First-principles data

Ta + Hg system (two neutral atoms in free space), spin-polarized (unrestricted), lowest state found; scalar-relativistic r²SCAN; expectation value of the S² operator with the atoms 1.6 Å apart: 8.76; expectation value of the S² operator with the atoms 1.8 Å apart: 8.76; expectation value of the S² operator with the atoms 2 Å apart: 8.76; expectation value of the S² operator with the atoms 2.2 Å apart: 8.76; expectation value of the S² operator with the atoms 2.4 Å apart: 8.76; expectation value of the S² operator with the atoms 2.6 Å apart: 8.76